Compound & Functional & Remark & Result \\
\hline
a-Al$_{0.89}$Hf$_{0.11}$O$_x$ & r2SCAN with HSE06's shift & a learned potential made the glass & calculated Tauc gap 5.97 eV; refractive index at 633 nm 1.724 \\
amorphous N49Si46B5 at 2.811 g/cm³ & r2SCAN+rVV10 & a learned potential made the glass & Young's modulus 223 GPa; mean coordination 3.57; mean bond length 1.836 Å; formation energy -0.819 eV/atom; pressure -3.0 GPa \\
a-Te$_{0.36}$Ge$_{0.34}$Se$_{0.3}$ & r2SCAN with HSE06's shift & a learned potential made the glass; this method failed a lab check: Tauc gap, between like materials & calculated Tauc gap 0.824 eV \\
a-Nb$_{0.38}$Te$_{0.62}$O$_x$ & DFT (r2SCAN) & a learned potential made the glass & static dielectric constant 22.3 \\
a-Se$_{0.61}$Ge$_{0.25}$S$_{0.14}$ & DFT (r2SCAN) & a learned potential made the glass & static dielectric constant 7.13 \\
amorphous Ga50In20Zn18Sn12 oxide & r2SCAN with HSE06's shift & a learned potential made the glass & refractive index at 633 nm 1.994 \\
amorphous zirconium aluminum oxynitride (Zr$_{0.8}$Al$_{0.2}$O$_{0.872}$N$_{0.685}$) & r2SCAN+rVV10 & a learned potential made the glass & density 5.173 g/cm³; Young's modulus 143 GPa; mean coordination of the cations 5.66; mean bond length 2.112 Å; formation energy -2.64 eV/atom \\
Ni$_{0.73}$Si$_{0.22}$Al$_{0.05}$ metallic glass & DFT (r2SCAN) & a learned potential made the glass & density 7.651 g/cm³; mean coordination 12.0; mean bond length 2.473 Å; formation energy -0.340 eV/atom \\